With r2SCAN, we obtain for NiAl3O6 [P1] a shear modulus of 133 GPa and a Young's modulus E of 339 GPa.